| Compound | Symmetry | Case | Theory | Remark | Result |
|---|---|---|---|---|---|
| TiWIr6 | P-6m2 | - | HSE06 | - | wavenumber of the lowest-lying optical phonon at the Brillouin zone centre (negative if imaginary) 105.1 1/cm |
| tetragonal PuIn3 | P4/mmm, no. 123 | +2.4% biaxial strain in (001), no Poisson relaxation | r2SCAN | not the ground state | density of states within about 0.4 eV of the Fermi energy 0.945 states/eV per atom; largest local spin magnetic moment μ_spin 5.242 μB |